PET-OMat-S (machine-learned potential) predicts that the Mn-Al compound Mn3Al5 (space group Cmmm, No. 65) (under biaxial strain of -1.5% in the (001) plane) has an energy relative to the unstrained structure of 3.737 meV atom⁻¹ and a mean in-plane stress σ∥ (positive = tensile) of -2.948 GPa.
r²SCAN gives the silver zinc gallium sulfide AgZnGaS3 (space group Cm, No. 8) (under biaxial strain of +1% in the (001) plane) a volume per atom of 21 Å³ per atom.
optB86b-vdW gives the Zr-V-W compound ZrVW (space group Imma, No. 74) a volume per atom of 17 Å³ per atom.
LDA gives Pb2ScBiO6 (space group R-3) (remark: doubtful: it includes the strain energy of another functional's geometry) a formation energy per atom of -1.9 eV/atom.
WC gives the indium gallium aluminum phosphide InGa2Al2P5 (space group C222, No. 21) (remark: doubtful: it includes the strain energy of another functional's geometry) an energy relative to the ordered I-4m2 structure of -4.231 meV atom⁻¹.
AM05 gives the lithium barium cadmium germanide Li2BaCd2Ge2 (space group R-3m, No. 166) (uniaxial [1-100] strain of +2%) a DOS within ~0.2 eV of EF of 0.251 states/eV per atom.
GGA-PBEsol predicts that the Co-Pd compound CoPd4 (space group I4/m, No. 87) (antiferromagnetic order between adjacent (110) planes) has a volume per atom of 14 Å³ per atom.
TASK gives A15 Ta3Au (uniaxial [110] strain of -1.2%) a DOS within ~0.2 eV of EF of 1.204 states/eV per atom.
PET-MAD-S 1.6 (machine-learned potential) predicts that the magnesium zirconium nitride MgZr4N5 (space group Immm, No. 71) has a GH of 146.3 GPa, a polycrystalline Young's modulus (Hill) of 358.0 GPa, a VRH Poisson's ratio of 0.223, a vL (polycrystal) of 7.973 km s⁻¹, a polycrystalline shear wave velocity of 4.759 km s⁻¹ and a Debye temperature (elastic) of 688.8 K.
r²SCAN predicts that the Mo-Ir-Co compound Mo2Ir3Co3 (space group Pm, No. 6) (uniaxial [100] strain of +1.5%) has a longest Ir–X distance (X = first-shell neighbor) of 2.816 Å and an average Poisson strain of -0.394 %.
r²SCAN predicts that the palladium magnesium boride Pd6Mg2B (space group Fm-3m, No. 225) has a DOS within ~0.2 eV of EF of 0.296 states/eV per atom, a GH of 55.05 GPa, a polycrystalline Young's modulus (Hill) of 147.5 GPa, a second-order elastic constant C11 of 207.0 GPa, a second-order elastic constant C12 of 126.5 GPa and a second-order elastic constant C44 of 67.90 GPa.
SevenNet-0 (machine-learned potential) predicts that the thallium vanadium fluoride TlVF6 (space group R-3, No. 148) (remark: doubtful: it relaxed to a cell whose proportions differ from the given one's by over 8%) has a frequency of the lowest Γ-point optical mode (negative values denote imaginary frequencies) of 15.19 cm^-1.